DFT results

## orthorhombic RhAg₂Ir₄ (space group Cmcm)
DFT (LDA) results
remark: doubtful: it includes the strain energy of another functional's geometry
mixing enthalpy with respect to I4/mmm Ir₄Rh₃ and I4/mmm Ir₄Ag₃: 116.8 meV atom⁻¹